At the level of a mean-field microkinetic model on RPBE//rev-vdW-DF2 (worse than guessing on published processes), the MoCp(CO)2(NO)/purge/H2O/purge sequence for thermal ALD of Mo on Mo(111) (doses: 10 Pa for 2 s then 100 Pa for 10 s, with 5 s purges) (remark: this model missed its lab check; the precursor already loosens a ligand as it lands; the model has no sink for the precursor's carbon, so any that stays limits growth; saturation is unsure, as dense layers rebuild the surface; no growth of Mo, with solid C favoured; that may be false, as this functional puts deposition too far uphill) shows a net Mo growth per cycle at 100 °C of 0.012 atoms/nm².

At the level of a mean-field microkinetic model on rev-vdW-DF2 (worse than guessing on published processes), thermal MoSi2 ALD on the Si termination of hexagonal MoSi2(10-11) with MoF5 in the first half-cycle and Si3H8 in the second (doses: 10 Pa for 2 s then 100 Pa for 10 s, with 5 s purges) (remark: this model missed its lab check; some by-products' volatility is assumed; saturation is unsure, as dense layers rebuild the surface; self-limited growth; the amount may depend on the film's assumed reach) shows a net Mo growth per cycle at 200 °C of 9.1 atoms/nm², a net Si growth per cycle at 200 °C of 18 atoms/nm², a net Mo growth per cycle at 300 °C of 16 atoms/nm², a net Si growth per cycle at 300 °C of 31 atoms/nm², a net Mo growth per cycle at 400 °C of 18 atoms/nm² and a net Si growth per cycle at 400 °C of 37 atoms/nm².

At the level of a mean-field microkinetic model on rev-vdW-DF2 (worse than guessing on published processes), thermal atomic layer deposition of Mo5Si3 from MoCl5 followed by SiH3CH3 on the Si-terminated Mo5Si3(110) surface (doses: 10 Pa for 2 s then 100 Pa for 10 s, with 5 s purges) (remark: this model missed its lab check; some by-products' volatility is assumed; saturation is unsure, as dense layers rebuild the surface; no growth of Mo5Si3, with solid C favoured; that may be false, as this functional puts deposition too far uphill; not yet steady) shows a net Mo growth per cycle at 100 °C of 0.00 atoms/nm² and a net Si growth per cycle at 100 °C of -0.0075 atoms/nm².

According to a mean-field microkinetic model on optB88-vdW//rev-vdW-DF2 (worse than guessing on published processes), MoF5→H2→NH3 thermal ALD of Mo2N on Mo/N-terminated β-Mo2N (001) (doses: 10 Pa for 2 s then 100 Pa for 10 s then 100 Pa for 10 s, with 5 s purges) (remark: this model missed its lab check; the model lacks some of a nitride's states, so a lack of growth may be false; growth from the precursor alone may be false; saturation is unsure, as dense layers rebuild the surface; no growth of Mo2N; that may be false, as this functional puts deposition too far uphill; the outcome rests on a by-product's vapour pressure, which is very unsure) has a net Mo growth per cycle at 200 °C of 0.0058 atoms/nm² and a net N growth per cycle at 200 °C of 0.0058 atoms/nm².